DFT results

According to PET-MAD-S 1.6 (machine-learned potential), half-Heusler HfPtPb [F-43m] (remark: without LO-TO splitting) has a top optical phonon of 151 cm⁻¹.

At the DFT-PBEsol level, NiZn<sub>2</sub>Al<sub>6</sub> [P-62m] (remark: without LO-TO splitting) shows a top optical phonon of 322 cm⁻¹.

According to SevenNet-l3i5 (machine-learned potential), RuCuGa<sub>2</sub> [P4/mmm] (remark: doubtful: it relaxed to a cell whose proportions differ from the given one's by over 8%; without LO-TO splitting) has a top optical phonon of 183 cm⁻¹.

At the PET-OMat-S (machine-learned potential) level, CoPt<sub>2</sub>O<sub>6</sub> [P-31m] (remark: without LO-TO splitting) shows a top optical phonon of 588 cm⁻¹.

At the DFT-PBEsol level, IrPtSn4 [P4/mmm] (remark: without LO-TO splitting) shows a top optical phonon of 183 cm⁻¹.

According to PET-OMat-S (machine-learned potential), Pd<sub>2</sub>Sn<sub>3</sub> [P6<sub>3</sub>/mmc] (remark: without LO-TO splitting) has a top optical phonon of 165 cm⁻¹.

At the SevenNet-l3i5 (machine-learned potential) level, La3PdZn [C2/m] (remark: without LO-TO splitting) shows a top optical phonon of 187 cm⁻¹.

At the PET-OMat-S (machine-learned potential) level, Au<sub>2</sub>GaSb [I-42d] (remark: without LO-TO splitting) shows a top optical phonon of 210 cm⁻¹.

According to SevenNet-0 (machine-learned potential), Y<sub>2</sub>RhZn<sub>6</sub> [P-3m1] (remark: without LO-TO splitting) has a top optical phonon of 201 cm⁻¹.

According to PET-OMAD-S (machine-learned potential), Ga4AlSb5 [I-4] (remark: without LO-TO splitting) has a top optical phonon of 301 cm⁻¹.

At the EAM (force field) level, Fe<sub>2</sub>Pd<sub>6</sub>Au [Fmmm] (remark: without LO-TO splitting) shows a top optical phonon of 212 cm⁻¹.

At the DFT-PBEsol level, ZrIn2Ga [I4/mmm] (remark: without LO-TO splitting) shows a top optical phonon of 192 cm⁻¹.

At the SevenNet-0+D3(BJ) (machine-learned potential) level, Y<sub>2</sub>GeCl<sub>2</sub> [R-3m] (remark: without LO-TO splitting) shows a top optical phonon of 208 cm⁻¹.

According to PET-OMat-S (machine-learned potential), NbAu2Ag [P4/mmm] (remark: without LO-TO splitting) has a top optical phonon of 194 cm⁻¹.

At the DFT-PBEsol level, Ba<sub>2</sub>Pt<sub>2</sub>Al [R-3m] (remark: without LO-TO splitting) shows a top optical phonon of 300 cm⁻¹.

According to DFT-PBEsol, CaAg<sub>3</sub>In [I4mm] (remark: without LO-TO splitting) has a top optical phonon of 176 cm⁻¹.

At the DFT-PBEsol level, MoMn<sub>2</sub>Al [P4/mmm] (remark: without LO-TO splitting) shows a top optical phonon of 369 cm⁻¹.

At the DFT-PBEsol level, Nb2CoNi3 [P63/mmc] (remark: without LO-TO splitting) shows a top optical phonon of 388 cm⁻¹.

At the PET-OMAD-S (machine-learned potential) level, V4C2PS [P-6m2] (remark: without LO-TO splitting) shows a top optical phonon of 664 cm⁻¹.

According to PET-OMat-S (machine-learned potential), Ta<sub>3</sub>NbC [C2/m] (remark: without LO-TO splitting) has a top optical phonon of 746 cm⁻¹.

According to PET-OMat-S (machine-learned potential), RuFeIr3 [C2/m] (remark: without LO-TO splitting) has a top optical phonon of 256 cm⁻¹.

At the DFT-PBEsol level, BaSrAu4 [P6/mmm] (remark: without LO-TO splitting) shows a top optical phonon of 132 cm⁻¹.

At the PET-OMat-S (machine-learned potential) level, Zr<sub>2</sub>PtSi<sub>2</sub> [P4/mbm] (remark: without LO-TO splitting) shows a top optical phonon of 442 cm⁻¹.

At the DFT-PBEsol level, TaPd<sub>2</sub>Cu [I4/mmm] (remark: without LO-TO splitting) shows a top optical phonon of 226 cm⁻¹.

At the DFT-PBEsol level, Ni3B [Cmcm] (remark: without LO-TO splitting) shows a top optical phonon of 607 cm⁻¹.

According to DFT-PBEsol, TaWN [P4/nmm] (remark: without LO-TO splitting) has a top optical phonon of 607 cm⁻¹.

At the DFT-PBEsol level, BaNi2Si [R-3m] (remark: without LO-TO splitting) shows a top optical phonon of 366 cm⁻¹.

According to DFT-r2SCAN, Pt<sub>5</sub>Ni<sub>7</sub> [C2/m] (remark: without LO-TO splitting) has a top optical phonon of 249 cm⁻¹.

At the DFT-PBEsol level, Ta<sub>2</sub>Nb<sub>2</sub>CN [P3m1] (remark: without LO-TO splitting) shows a top optical phonon of 653 cm⁻¹.

According to DFT-PBEsol, Hf3NbAl2C2 [P3m1] (remark: without LO-TO splitting) has a top optical phonon of 622 cm⁻¹.

According to DFT-PBEsol, RuAgCu<sub>2</sub> [P3m1] (remark: without LO-TO splitting) has a top optical phonon of 247 cm⁻¹.

According to DFT-PBEsol, Y<sub>4</sub>PdAg<sub>2</sub>Ga [R-3m] (remark: without LO-TO splitting) has a top optical phonon of 162 cm⁻¹.